Calculated properties

Q: What does r2SCAN give for NiSn<sub>3</sub>Sr in I4mm (cell and coordinates from the r²SCAN meta-GGA)?
A: The ρ₀λ product along a (constant mean free path approximation) is 18.3 ×10⁻¹⁶ Ω m², the ρ₀λ product along c (constant mean free path approximation) is 23.1 ×10⁻¹⁶ Ω m² and the ρλ product (constant mean free path, from the direction-averaged conductivity) is 19.7 ×10⁻¹⁶ Ω m².

Q: What does B2GP-PLYP-D3(BJ)//ωB97X-D3(BJ) give for the gas-phase dissociative electron attachment e⁻ + ZrCpCl → ZrCp⁻ + Cl (remark: not checked against measurements)?
A: The thermochemical onset at 0 K is 5.07 eV.

Q: What does RPBE give for NH<sub>3</sub> adsorbed on the Mo(110)(2×1)-O surface with O in threefold hollows at 1/2 ML (undissociated, 0.89 molecules/nm²)?
A: The closest bonding distance of adsorbate N to surface Mo is 2.37 Å.

Q: What does PBEsol on HSE06 geometries give for a Si dangling bond (backed by three Si) (charge -1; 0.4 Å into the Si from the Si/SiO2 interface at the channel's upper face; nearest its centre are Si at 0.0 Å, Si at 2.3 Å and Si at 2.4 Å) in a stack of HfO2/SiO2 on Si(001) (model 2) (remark: atoms' shifts narrowly missed their lab check; one small model of the interface)?
A: The defect-induced O 1s core-level binding-energy shift without final-state effects, for an individual atom 4.3 Å from the defect centre is -0.01 eV.

Task: estimate the RPBE result for vanadium (V, which isn't a vacancy) on Co's site in hcp Co in P63/mmc (remark: this method missed its lab check).
Answer: P<sub>min</sub>, lowest principal value of the elastic dipole tensor P<sub>ij</sub> (P > 0 for expansion) 0.6 eV, second-largest principal component of the elastic dipole tensor (positive if the defect expands the lattice) 1.6 eV and largest principal value of the elastic dipole tensor (positive for lattice expansion) 1.6 eV

Task: estimate the r²SCAN ΔSCF on HSE06 geometries result for a Si atom (bonded to 1 F at 1.59 Å, 2 O at 1.62 to 1.63 Å and 1 Si at 2.28 Å; bonded to the added F; 0.4 Å into the amorphous SiO2 from the interface) at a regular Si-Si bond with added 2 F (charge 0; 0.6 Å into the Si from the interface) in a stack of model 3 of the SiO<sub>2</sub>/Si(001) interface (remark: atoms' shifts narrowly missed their lab check; one small model of the interface; atoms move off their sites; the frozen core made Si's shifts 12% too large in test molecules; includes this model's interface dipole).
Answer: Si 2p binding energy shift with respect to the average in the interior of defect-free silicon 2.97 eV

Q: What does r²SCAN+rVV10 give for an unsupported 6-cation-layer (100) slab cleaved from ferroelectric o-Hf<sub>0.5</sub>Zr<sub>0.5</sub>O<sub>2</sub> (Pca21) (P ∥ c, alternating Hf/Zr planes, 2 NH<sub>3</sub>(ads)/26 Å² on each face) (remark: not checked against measurements; the lowest empty level may be a vacuum state; sensitive to the arrangement of H; the k-mesh can miss a band edge)?
A: The electron affinity χ of the positively poled surface is 0.48 eV, the P− surface electron affinity is 1.20 eV and the calculated band-gap energy (counting any surface states) is 3.11 eV.

Q: What does r2SCAN give for an O atom (bonded to 3 In and 1 Zn; 3.87 Å from the defect) at interstitial H (charge -1; as H on metal; nearest metals Zn at 1.7 Å, In at 1.8 Å, Zn at 2.8 Å, In at 2.8 Å and Ga at 2.9 Å) in InGaZnO<sub>4</sub> (amorphous) (remark: not checked against measurements; a learned potential made the glass; usually not the lowest form at this charge; without the cell's charged background, about 0.2 eV higher per unit of positive charge; with the core hole its sign may differ)?
A: The initial-state O 1s core-level shift (CLS) from the mean O binding energy in the defect-free film is -0.23 eV and the initial-state oxygen 1s core-electron binding energy minus that of the same atom without the defect is 0.09 eV.

Task: estimate the harmonic transition-state theory on optB88-vdW//rev-vdW-DF2 result for scission of surface-bound B2 to 2 surface-bound B atoms on the Al/Ni termination of NiAl(110) (remark: the same calculation in rev-vdW-DF2 missed its lab check on barriers; the surface itself rearranges; the saddle has no imaginary mode on a rigid slab).
Answer: 200 °C forward rate constant, log10(k/s⁻¹) 2.3, 300 °C forward rate constant, log10(k/s⁻¹) 4.2 and 400 °C forward rate constant, log10(k/s⁻¹) 5.5

Q: What does PBEsol on rescaled r²SCAN geometries give for an unsupported (101) film with a thickness of 0.37 nm, made of Mo<sub>2</sub>N in I4<sub>1</sub>/amd (6 atomic layers, Mo termination on both faces, as-cut d<sub>12</sub> = 0.94 Å to the mixed Mo/N subsurface layer)?
A: The maximum atomic magnetic moment is 0.18 Bohr magnetons, the lowest site magnetic moment (largest moment taken as positive) is 0.00 Bohr magnetons and the net magnetic moment per 6-atom cell (sum of atomic moments) is 0.52 Bohr magnetons.

Q: What does rev-vdW-DF2 give for the band of the bend of OH bonded to Hf (mixed with the torsion of OH bonded to Si; one mode per cell) at the reacting site after the step O-HfCl3* + H2O → O-HfCl2(OH)* + HCl (earlier: HfCl4 binds at O-H and loses Cl as HCl) on α-cristobalite SiO2(101) with 4.9 single silanols per nm² (1.6 nm² cell) (remark: not checked against measurements; the product may have lower forms)?
A: The surface-normal component of the infrared intensity per cell is 18 km/mol.

Q: What does r2SCAN give for an O atom (neighbours Zn at 1.93 Å (which has 4 O), Zn at 1.96 Å (4 O), In at 2.06 Å (5 O), Zn at 2.23 Å (4 O); 2.31 Å from the defect) at interstitial H (charge 0; as H on metal; nearest metals Zn at 1.7 Å, Zn at 1.9 Å, Zn at 2.5 Å, Zn at 3.1 Å and Zn at 3.1 Å) in amorphous indium zinc oxide with an atomic In:Zn ratio of 1:1 (remark: a learned potential made the glass; the structure isn't a minimum in HSE06; this form is never the stable one in HSE06)?
A: The isotropic component of the ¹⁷O hyperfine tensor is -49.4 MHz, the ¹⁷O hyperfine principal value (smallest in magnitude) is -34.7 MHz, the intermediate-magnitude ¹⁷O A-tensor principal component is -34.9 MHz and the ¹⁷O hyperfine principal value (largest in magnitude) is -78.6 MHz.

Task: estimate the r²SCAN+rVV10//rev-vdW-DF2 result for Al(N(CH<sub>3</sub>)<sub>2</sub>)3Cl* → Al(N(CH<sub>3</sub>)<sub>2</sub>)2Cl* + N(CH<sub>3</sub>)<sub>2</sub>* on the Al/Sc-terminated Al<sub>3</sub>Sc(111) surface (remark: this method puts whole depositions too far uphill).
Answer: energy of reaction with all species adsorbed separately -0.05 eV

Task: estimate the PBEsol ΔSCF on r²SCAN+rVV10 geometries result for a Cl atom (bonded to 3 Ir of the surface) of reacted ClF3 (split into Cl (on Ir) and 3 × F (on Ir)) on clean Ir(111) (at a coverage of 0.98/nm²) (remark: not checked against measurements; other products may be lower).
Answer: Cl 2p3/2 binding energy shift relative to Cl bonded to 3 F in gas-phase ClF<sub>3</sub>, with the work function of the adsorbate-free surface added -8.03 eV

Task: estimate the transition-state theory on rev-vdW-DF2//r²SCAN+rVV10 result for HfI4 adsorbed on TiN(111) with a full monolayer of O at the next-layer N lattice sites and 1/3 ML H bonded to O (in-plane cell area 0.93 nm²) (remark: not checked against measurements).
Answer: Arrhenius activation energy of molecular desorption at 250 °C 1.12 eV, log10(k<sub>des</sub>/s⁻¹) for molecular desorption at 150 °C 4.7, log10(k<sub>des</sub>/s⁻¹) for molecular desorption at 250 °C 7.3, log10(k<sub>des</sub>/s⁻¹) for molecular desorption at 350 °C 9.0 and log10(k<sub>des</sub>/s⁻¹) for molecular desorption at 450 °C 10.2

Task: estimate the PBEsol result for tetragonal (P42/nmc) ZrO<sub>2</sub> co-doped with Gd on 12.5% and Ce on 6.25% of the cation sites, with compensating vacancies on 3.12% of the O sites (no applied stress, one SQS realization with cell contents Zr<sub>26</sub>Gd<sub>4</sub>Ce<sub>2</sub>O<sub>62</sub>) (remark: not checked against measurements; the tetragonal cell is distorted, and is tetragonal only on average).
Answer: ⟨ε<sub>∞</sub>⟩ 5.56